First-principles data

| compound | space group | case | theory | result |
|---|---|---|---|---|
| holmium orthophosphate | I4₁/amd, no. 141 | (110) face, 4.9 Å film | HISS | magnetization M 0.7 μB per atom |
| BaCoTaO5 | C2/c | (010) surface, 9.5 Å film | HSE06 | EA 3.7 eV |